DFT results

r2SCAN run on LiLa2TaO6 [P21/c] finished: u_rms(Li) along a at 298 K = 0.139 angstrom, √⟨u_b²⟩ of Li at 298 K = 0.140 angstrom, √⟨u_c²⟩ of Li at 298 K = 0.126 angstrom, u_rms(La) along a at 298 K = 0.082 angstrom, √⟨u_b²⟩ of La at 298 K = 0.082 angstrom, √⟨u_c²⟩ of La at 298 K = 0.079 angstrom
r2SCAN+rVV10 run on AsBaMgSbSr [#36] finished: u_rms(As) along a at 298 K = 0.093 angstrom, √⟨u_b²⟩ of As at 298 K = 0.112 angstrom, √⟨u_c²⟩ of As at 298 K = 0.110 angstrom
r2SCAN+U run on MnO₆PtSn [#102] finished: √⟨u_c²⟩ of Mn at 298 K = 0.047 angstrom, rms displacement of Mn perpendicular to c at 298 K = 0.054 angstrom, √⟨u_c²⟩ of Pt at 298 K = 0.042 angstrom, rms displacement of Pt perpendicular to c at 298 K = 0.047 angstrom, √⟨u_c²⟩ of Sn at 298 K = 0.047 angstrom, rms displacement of Sn perpendicular to c at 298 K = 0.056 angstrom
r2SCAN+rVV10 run on AlCa₃Sb₃ [#62] finished: u_rms(Ca) along a at 298 K = 0.109 angstrom, √⟨u_b²⟩ of Ca at 298 K = 0.110 angstrom, √⟨u_c²⟩ of Ca at 298 K = 0.113 angstrom, u_rms(Al) along a at 298 K = 0.103 angstrom, √⟨u_b²⟩ of Al at 298 K = 0.097 angstrom, √⟨u_c²⟩ of Al at 298 K = 0.107 angstrom
r2SCAN run on AlH₅Sr [#57] finished: u_rms(Sr) along a at 298 K = 0.110 angstrom, √⟨u_b²⟩ of Sr at 298 K = 0.098 angstrom, √⟨u_c²⟩ of Sr at 298 K = 0.106 angstrom, u_rms(Al) along a at 298 K = 0.101 angstrom, √⟨u_b²⟩ of Al at 298 K = 0.083 angstrom, √⟨u_c²⟩ of Al at 298 K = 0.093 angstrom
r2SCAN run on Ba₂CaO₃ [#164] finished: √⟨u_c²⟩ of Ba at 298 K = 0.097 angstrom, rms displacement of Ba perpendicular to c at 298 K = 0.090 angstrom, √⟨u_c²⟩ of Ca at 298 K = 0.085 angstrom, rms displacement of Ca perpendicular to c at 298 K = 0.109 angstrom, √⟨u_c²⟩ of O at 298 K = 0.105 angstrom, rms displacement of O perpendicular to c at 298 K = 0.108 angstrom
r2SCAN+U run on O₆TaV₂ [#38] finished: u_rms(Ta) along a at 298 K = 0.059 angstrom, √⟨u_b²⟩ of Ta at 298 K = 0.064 angstrom, √⟨u_c²⟩ of Ta at 298 K = 0.057 angstrom, u_rms(V) along a at 298 K = 0.056 angstrom, √⟨u_b²⟩ of V at 298 K = 0.062 angstrom, √⟨u_c²⟩ of V at 298 K = 0.061 angstrom
r2SCAN+U run on CoNbO₄ [#12] finished: u_rms(Co) along a at 298 K = 0.053 angstrom, √⟨u_b²⟩ of Co at 298 K = 0.054 angstrom, √⟨u_c²⟩ of Co at 298 K = 0.050 angstrom, u_rms(Nb) along a at 298 K = 0.052 angstrom, √⟨u_b²⟩ of Nb at 298 K = 0.055 angstrom, √⟨u_c²⟩ of Nb at 298 K = 0.051 angstrom
r2SCAN run on B₂Cu₂O₆Sr [#121] finished: √⟨u_c²⟩ of Sr at 298 K = 0.099 angstrom, rms displacement of Sr perpendicular to c at 298 K = 0.092 angstrom, √⟨u_c²⟩ of Cu at 298 K = 0.154 angstrom, rms displacement of Cu perpendicular to c at 298 K = 0.071 angstrom, √⟨u_c²⟩ of B at 298 K = 0.128 angstrom, rms displacement of B perpendicular to c at 298 K = 0.073 angstrom
r2SCAN+rVV10 run on Ag₂Cs₂Se₄Th [#12] finished: u_rms(Th) along a at 298 K = 0.093 angstrom, √⟨u_b²⟩ of Th at 298 K = 0.084 angstrom, √⟨u_c²⟩ of Th at 298 K = 0.099 angstrom, u_rms(Se) along a at 298 K = 0.108 angstrom, √⟨u_b²⟩ of Se at 298 K = 0.109 angstrom, √⟨u_c²⟩ of Se at 298 K = 0.113 angstrom
r2SCAN+rVV10 run on C2H3BF4LiN [P21/c] finished: u_rms(H) along a at 298 K = 0.316 angstrom, √⟨u_b²⟩ of H at 298 K = 0.302 angstrom, √⟨u_c²⟩ of H at 298 K = 0.320 angstrom, u_rms(F) along a at 298 K = 0.210 angstrom, √⟨u_b²⟩ of F at 298 K = 0.226 angstrom, √⟨u_c²⟩ of F at 298 K = 0.212 angstrom
r2SCAN+rVV10 run on K2VAs2 [Ibam] finished: u_rms(As) along a at 298 K = 0.145 angstrom, √⟨u_b²⟩ of As at 298 K = 0.138 angstrom, √⟨u_c²⟩ of As at 298 K = 0.113 angstrom